DFT results

compound; symmetry; system; theory; remark; result
Cs2LiPO4; Cmc21; Va_Li^× center, 32-atom cell, from the pure elements; SevenNet-l3i5+D3(BJ) (machine-learned potential); -; defect formation enthalpy ΔH_f 4.08 eV
W2MoVO8(100) surface; Cmm2; 10.2 Å film; PBEsol; -; magnetization M 0.08 μB per atom
Ta2Se; P4/nmm; Pt_Ta center (13-fold site), 1 in 16; HSE06+D3(BJ); doubtful: it includes the strain energy of another functional's geometry; substitutional energy 0.14 eV
CaZn7O8; P3m1; Li_Zn center (site 1 of 3), 14.3% Li; PBEsol; doubtful; "net spin magnetic moment per cell 0.160 μB; largest local magnetic moment (spin contribution) 0.019 μB"
NbMo5(010) surface; C2/m; 6.7 Å film; HSE06; doubtful: it includes the strain energy of another functional's geometry; surface energy γ 3.28 J/m^2
Ni2AgAl3; P4/mmm; -; MACE-MPA-0 (machine-learned potential); -; "G_H 48.43 GPa; Hill Young's modulus E_H 128.7 GPa; elastic stiffness constant C11 185.6 GPa; elastic stiffness constant C12 101.6 GPa; elastic stiffness constant C13 101.5 GPa; elastic stiffness constant C33 154.4 GPa"
AuNi5Te8; I-4m2; Va_Ni^× center (6-fold site), 28-atom cell, from the pure elements; PBEsol; -; defect formation enthalpy ΔH_f 1.24 eV
Ca2MgRuO6; C2/m; -; PBEsol+DMFT; -; "largest persistent d-electron local moment in the paramagnet 1.331 μB; largest instantaneous d-shell magnetic moment 2.060 μB"
thortveitite-type Sc2Ge2O7; C2/m; In_Ge center, 1 in 6; r2SCAN+D3(BJ)-ATM; -; "net spin magnetic moment per cell 1 μB; largest local magnetic moment (spin contribution) 0.565 μB"
Zr3TiCo4Ni4Zn4; I-42m; -; BEEF-vdW; -; computed E_gap 0.00 eV
ZrS2I2; -; Cl_I center in a sheet, 1 in 12; r2SCAN; -; ionization energy 6.37 eV
Y3Cu4Zn2(110) surface; C2/m; 15.5 Å film; HSE06; -; work function Φ 3.51 eV
Zr4AuN3; P63/mmc; Va_Zr^× center (6-fold site), 48-atom cell, from the pure elements; PET-OMat-S (machine-learned potential); -; defect formation enthalpy ΔH_f 3.49 eV
Al2AsN; Cm; -; r2SCAN; -; "crystallographic density D_x 3.845 g/cc; mean nearest-neighbor separation 2.043 angstrom; cell parameter a 6.189 angstrom; lattice parameter b 10.54 angstrom; c 5.675 angstrom; conventional unit cell angle β 90.17 degrees"
Y5RhAu4(110) surface; P4/mmm; 9.9 Å film; HISS; doubtful: it includes the strain energy of another functional's geometry; surface energy γ 1.06 J/m^2
SrAgBiSe3; P21/m; neutral Bi vacancy, 24-atom cell; HSE06; -; "computed largest gap near E_F 1.963 eV; computed occupied-unoccupied gap 0.000 eV"
La2YLu3O9; P3m1; -; HSE03; -; "computed largest gap near E_F 5.250 eV; computed occupied-unoccupied gap 5.250 eV"
Sr2PtH6; Cmce; -; PBEsol; -; volume 11.6 Å³ per atom
Co2PtNi2Al3; Cmmm; Ni_Pt^× center, 32-atom cell; optB86b-vdW; -; electronic density of states near the Fermi level (within about 0.4 eV) 0.883 states/eV per atom
ScWN3(010) surface; P21/m; 6.9 Å film; MACE-MPA-0 (machine-learned potential); -; surface energy γ 1.11 J/m^2
Ta2Au(100) surface; Fmmm; 9.1 Å film; HSE06; doubtful: it includes the strain energy of another functional's geometry; surface energy γ 2.47 J/m^2
Zn3Ta2O8; C2/c; Cu_Zn center (site 2 of 2), 1 in 6; PBE0; -; "computed occupied-unoccupied gap 4.185 eV; net spin magnetic moment per cell 1 μB; largest local magnetic moment (spin contribution) 0.787 μB"
Sr2PtPd3Si4; C222; Ni_Pd center (4-fold site), 1 in 9; PBEsol; -; electronic density of states near the Fermi level (within about 0.4 eV) 0.479 states/eV per atom
K2Sn3Te5(010) surface; C2/m; 9.0 Å film; PBEsol; -; surface energy γ 0.27 J/m^2